LiTlIn2C2 (P-6m2) by DFT (r2SCAN) → V/N 18.3 Å³/atom
BaMn2As2 (I4/mmm) by DFT-PBE (remark: not the ground state) → total magnetic moment per atom 0.71 μB per atom